With HSE06, we obtain for Al_Ga with added H near the a-HfO2/a-InGa3Zn2O8 interface (z = 1.1 Å into amorphous InGa3Zn2O8, with z = 0 at interface 1) (remark: one site in one model; not checked against measurements) a binding energy versus interstitial H 4.9 Å into amorphous InGa3Zn2O8, positive if bound, p-type limit with EF at the a-InGa3Zn2O8 VBM of 0.03 eV, an E_bind (> 0 if bound) relative to interstitial H 4.9 Å into amorphous InGa3Zn2O8, EF at mid-gap (a-InGa3Zn2O8) of 0.03 eV and a binding energy of H relative to interstitial H at 4.9 Å into the amorphous InGa3Zn2O8, positive for bound, EF at the a-InGa3Zn2O8 CBM of 0.03 eV.